Calculated properties

1. triclinic TiMo3S6Te2 in P1, neutral vacant Mo site (Va(Mo)) (site 3 of 3), 24-atom host supercell, chemical potentials taken from the elemental phases: HSE06+D3(BJ) (remark: doubtful: it includes the strain energy of another functional's geometry) energy of formation 6.8 eV
2. Ba2Pt3PdGe4 in P-4m2, neutral Ba vacancy, 30-atom cell, from the pure elements: rMS-RPBEl (remark: doubtful: it includes the strain energy of another functional's geometry) energy of formation 3.5 eV
3. triclinic K3H2GeNO3 in P-1, neutral vacant H site (Va(H)) (site 2 of 2), 40-atom host supercell, chemical potentials taken from the elemental phases: DFT-PBEsol energy of formation 2.7 eV
4. cubic RhCo2 in Fd-3m, neutral vacant Rh site (Va(Rh)), 24-atom cell, Co-rich growth conditions: DFT-HSE06 (remark: doubtful: it includes the strain energy of another functional's geometry) energy of formation 1.9 eV
5. low-cristobalite beryllium fluoride, neutral F interstitial (F(i)), 48-atom cell, Be-rich growth conditions: DFT-PBEsol energy of formation 6.4 eV
6. tetragonal CaCu2Zn2 in I4/mmm, neutral vacant Ca site (Va(Ca)), 25-atom host supercell, chemical potentials taken from the elemental phases: DFT-PBEsol energy of formation 3.3 eV
7. monoclinic Pb3S2Se in Cm, neutral S antisite on the Pb site (S(Pb)) (site 6 of 6), 36-atom host supercell, chemical potentials taken from the elemental phases: DFT-HSE06 (remark: doubtful: it includes the strain energy of another functional's geometry) energy of formation 2.2 eV
8. tetragonal Pb2Sn2S3Se in P4mm, neutral S antisite on the Se site (S(Se)), 32-atom host supercell, chemical potentials taken from the elemental phases: DFT (LDA) energy of formation -0.2 eV
9. Cs2MoBr6 in Fm-3m, neutral He interstitial, 36-atom cell, from the pure elements: DFT-PBEsol energy of formation 0.2 eV
10. triclinic GaAl2PSb2 in P1, neutral P antisite on the Sb site (P(Sb)) (site 2 of 4), 24-atom host supercell, chemical potentials taken from the elemental phases: DFT-r2SCAN energy of formation -0.8 eV
11. rhombohedral BaNiCu2 in R3m, neutral Cu antisite on the Ni site (Cu(Ni)), 32-atom host supercell, chemical potentials taken from the elemental phases: MACE-MPA-0 (machine-learned potential) energy of formation 0.0 eV
12. Hf3PtS8, neutral vacant Hf site (Va(Hf)) (site 1 of 2) in a sheet, 36-atom host supercell, chemical potentials taken from the elemental phases: DFT-PBEsol (remark: doubtful) energy of formation 9.2 eV
13. tetragonal TaNbMo6 in P4/mmm, neutral Nb antisite on the Ta site (Nb(Ta)), 32-atom host supercell, chemical potentials taken from the elemental phases: rev-vdW-DF2 (remark: doubtful: it includes the strain energy of another functional's geometry) energy of formation 0.1 eV
14. tetragonal Ge2Si3 in I41, neutral vacant Si site (Va(Si)) (next to 2 Ge and 2 Si), 40-atom cell, Ge-rich growth conditions: DFT (LDA) (remark: doubtful: it includes the strain energy of another functional's geometry) energy of formation 3.3 eV
15. monoclinic La6GeBi2Te3 in C2/m, neutral Ge antisite on the Te site (Ge(Te)) (site 2 of 2), 36-atom host supercell, chemical potentials taken from the elemental phases: DFT-HSE06 (remark: doubtful: it includes the strain energy of another functional's geometry) energy of formation 1.7 eV
16. tetragonal FeNi14Si in P4/mmm, neutral vacant Ni site (Va(Ni)) (site 1 of 5), 32-atom host supercell, chemical potentials taken from the elemental phases: DFT-r2SCAN energy of formation 1.4 eV
17. tetragonal TaNbRu4Co2 in P4/mmm, neutral vacant Ta site (Va(Ta)), 32-atom host supercell, chemical potentials taken from the elemental phases: r²SCAN+rVV10 (remark: doubtful: it includes the strain energy of another functional's geometry) energy of formation 5.0 eV
18. orthorhombic La2Cu3Ge in Fmmm, neutral vacant La site (Va(La)) (next to 8 Cu and 4 Ge), 36-atom host supercell, chemical potentials taken from the elemental phases: DFT-r2SCAN energy of formation 3.7 eV
19. tetragonal Sr2H2BrI in P4mm, neutral Br interstitial (Br(i)), 24-atom host supercell, chemical potentials taken from the elemental phases: DFT-r2SCAN energy of formation 0.4 eV
20. tetragonal Zn2SnSe4 in P-42m, neutral Zn antisite on the Sn site (Zn(Sn)), 28-atom host supercell, chemical potentials taken from the elemental phases: DFT-HSE06 (remark: doubtful: it includes the strain energy of another functional's geometry) energy of formation 2.1 eV
21. Sr4HfCoO8 in Cmmm, neutral O vacancy (next to 1 Hf), 28-atom cell, from the pure elements: DFT-r2SCAN (remark: doubtful) energy of formation 4.9 eV
22. rhombohedral Cd7S4Se2Te in R3m, neutral vacant Se site (Va(Se)) (site 2 of 2), 42-atom host supercell, chemical potentials taken from the elemental phases: DFT-HSE06 energy of formation 3.1 eV
23. hexagonal WMoSe3Te in P-6m2, neutral vacant Se site (Va(Se)) (site 1 of 3), 48-atom host supercell, chemical potentials taken from the elemental phases: vdW-DF2 (remark: doubtful: it includes the strain energy of another functional's geometry) energy of formation 2.2 eV
24. orthorhombic Ni3Cu2Ga in Cmmm, neutral Ga antisite on the Cu site (Ga(Cu)), 36-atom host supercell, chemical potentials taken from the elemental phases: SOGGA (remark: doubtful: it includes the strain energy of another functional's geometry) energy of formation -1.3 eV